Crystal, Symmetry, Case, Functional, Remark, Computed band gap E_g [eV], measured
La2Zr2O5Te2, I4/mmm, at 3 GPa, HSE, -, 1.59, -
SiGe, P3m1, +4.5% biaxial strain in the (0001) plane, r²SCAN, doubtful: the gap is so narrow that the bands may be crossed or inverted, 0.02, "Si0.5Ge0.5 (alloy, amorphous): optical gap 1.43 eV (film, hydrogenated a-Si,Ge:H, about 50 at.% Ge, magnetron sputtered, Tauc plot)"
FrBe2BO3F2, No. 155, (0001)-plane biaxial strain: +2%, LDA, -, 5.35, -
CdZnS2, No. 186, -, TASK, -, 2.90, -
BaMgCu2P2, P-3m1, +1% biaxial strain in the (11-20) plane, GGA-PBEsol, -, 0.00, -
Ba4ZnAl, No. 123, -, HSE, -, 0.00, -
InAl2P2Sb, No. 8, -, TPSSh, -, 1.65, -
HfIrCoIn, No. 44, -, GGA-PBEsol, -, 0.00, -
B-Ta2O5, -, 9 GPa, optB86b-vdW, -, 3.37, Ta2O5 (phase not stated) at ambient pressure: band gap 3.9 eV
CuAg7S4, Cm, -, HSE06+D3(BJ), -, 0.00, -
GaGeIO6, No. 149, cell parameters taken from GaPbIO6, GW (G0W0 from r2SCAN), -, 3.51, -
Na2ThPbSeS3, No. 6, -, GGA-PBEsol, -, 1.66, -